DFT results

tetragonal Mg-Ga-Sn compound Mg5GaSn (space group P4/mmm), cadmium-for-gallium substitution, sublattice concentration 1/8 by PET-MAD-S 1.6 (machine-learned potential) → substitution energy 0.3 eV
cubic niobium oxide NbO (space group Pm-3m), chlorine-for-oxygen substitution, sublattice concentration 1/12 by DFT-LDA (remark: doubtful: it includes the strain energy of another functional's geometry) → substitution energy 5.3 eV
RuCoPbO6 (space group P312) by r²SCAN-L → electronic density of states near the Fermi level (within about 0.4 eV) 0.466 states/eV per atom, spin polarization near the Fermi level 37.46 %, largest single-site spin moment (m_max) 0.927 μB
monoclinic calcium iridium germanide Ca3Ir2Ge4(010) surface (space group C2/m), film thickness 6.4 Å by optB88-vdW → workfunction 4.1 eV
orthorhombic Pd-Au compound Pd4Au3(010) surface (space group Immm), film thickness 9.9 Å by r²SCAN+D3(BJ)-ATM (remark: doubtful: it includes the strain energy of another functional's geometry) → surface energy γ 1.8 J/m2
monoclinic indium aluminum nitride InAl2N3(010) surface (space group Cc), film thickness 4.9 Å by DFT-LDA → E_vac − E_VBM 5.0 eV
AuAl (space group P4/nmm), (100) surface, 10.6 Å film by rMS-RPBEl → electronic density of states near the Fermi level (within about 0.2 eV) 0.309 states/eV per atom
orthorhombic Ru-Co-Pt-Al compound Ru2CoPtAl4 (space group Cmmm) by r2SCAN meta-GGA → electronic density of states near the Fermi level (within about 0.4 eV) 0.382 states/eV per atom, spin polarization near the Fermi level -3.47 %, largest single-site spin moment (m_max) 0.896 μB
rhombohedral potassium thallium oxide KTlO2 (space group R-3m), indium-for-thallium substitution, sublattice concentration 1/13 by MACE-MPA-0 (machine-learned potential) → substitution energy -2.2 eV
tetragonal scandium silicide Sc3Si2 (space group P4/mbm), aluminum-for-silicon substitution, sublattice concentration 1/12 by HSE06 hybrid DFT → electronic density of states near the Fermi level (within about 0.4 eV) 0.598 states/eV per atom
tetragonal Nb-W compound Nb5W3(110) surface (space group P4/mmm), film thickness 11.4 Å by MS-B86bl → workfunction 4.5 eV
rhombohedral Ba-Pd-Ga-Al compound Ba2Pd6GaAl (space group R-3) by DFT (PBEsol) → K_0 78 GPa
wurtzite-stannite CdCu2S4Si, oxygen-for-sulfur substitution (site 1 of 3), sublattice concentration 1/16 by N12-SX → computed max. energy gap near E_F 2.393 eV, computed highest occupied to lowest unoccupied eigenvalue gap 2.393 eV [experimental value: undoped CdCu2S4Si (wurtz-stannite, Pmn21): band gap = 2.45 eV (300 K, indirect)]
rock-salt AsIn, rhenium-for-indium substitution, sublattice concentration 1/16 by PET-OMAD-S (machine-learned potential) → substitution energy 1.1 eV
KLiBr2 (space group Cmcm), neutral Br vacancy (4-fold site), 32-atom cell, from the pure elements by PET-OMat-S (machine-learned potential) → energy of formation 3.7 eV
tetragonal Ba-Mg-Ag compound Ba3MgAg2 (space group P4/mmm), neutral silver on the magnesium site, supercell size: 24 atoms by DFT (PBEsol) → electronic density of states near the Fermi level (within about 0.4 eV) 0.876 states/eV per atom
cubic cesium potassium iridium hydride Cs2KIrH6 (space group Fm-3m) by r2SCAN meta-GGA → cell parameter a 8.847 Å
cubic perovskite FeO3Sr by r2SCAN meta-GGA → electronic density of states near the Fermi level (within about 0.4 eV) 0.176 states/eV per atom, spin polarization near the Fermi level 11.50 %, largest single-site spin moment (m_max) 3.291 μB [experimental value: ordered moment = 2.7 μB (cubic perovskite, for Fe, spiral order, near-stoichiometric oxygen)]
HgZn2S3 (space group Fdd2), (010) surface, 11.7 Å film by DFT (PBEsol) → surface energy γ 0.4 J/m2
orthorhombic Sc-Ni-Al compound Sc2NiAl (space group Pmm2) by HSE06 hybrid DFT → electronic density of states near the Fermi level (within about 0.4 eV) 0.390 states/eV per atom
tetragonal Au-Ag-In compound AuAgIn4(101) surface (space group P4/mmm), film thickness 7.6 Å by r²SCAN+SOC → surface energy γ 0.6 J/m2
cubic hafnium iron germanide HfFe2Ge(110) surface (space group Fm-3m), film thickness 4.2 Å by LDA+SOC → computed bandgap 0.0 eV
monoclinic niobium tungsten chloride NbWCl8 (space group C2) by r²SCAN+D3(BJ) → ΔE_f -1.3 eV/atom
BaFe2Si2 (space group I4/mmm), (101) surface, 7.6 Å film by DFT-LDA (remark: doubtful: it includes the strain energy of another functional's geometry) → surface energy γ 1.4 J/m2
Ta4BiS7 (space group Cm), middle pair by TM (remark: doubtful: it includes the strain energy of another functional's geometry) → E_int of the pair (< 0 for attraction) 0.052 eV
tetragonal potassium gold bromide K2AuBr4 (space group P4/mmm) by r²SCAN+SOC → electronic density of states near the Fermi level (within about 0.4 eV) 0.313 states/eV per atom
monoclinic Hf3S4Te2 (space group C2/m), niobium-for-hafnium substitution (5-fold site), sublattice concentration 1/9 by r²SCAN-L → electronic density of states near the Fermi level (within about 0.4 eV) 0.274 states/eV per atom
trigonal Ba-Ca-Ag-Zn compound BaCaAg2Zn2(11-20) surface (space group P-3m1), film thickness 7.0 Å by HSE06 hybrid DFT → workfunction 3.0 eV
PdAu6 (space group P4/mmm), Hg substituting for Au (10-fold site), 1 in 24 by HSE06 hybrid DFT → substitution energy -0.3 eV
orthorhombic HfIn2Ir2PdTi2Zn (space group Amm2) by r2SCAN meta-GGA → mean bond length at the Hf site for 13-fold coordination 2.984 Å
TaNb3Ru4 (space group P4/mmm), (110) surface, 4.3 Å film by HSE06 hybrid DFT → workfunction 4.4 eV
trigonal KO6RuTe(11-20) surface (space group P312), film thickness 5.2 Å by SevenNet-0 (machine-learned potential) (remark: not the ground state) → surface energy γ 0.5 J/m2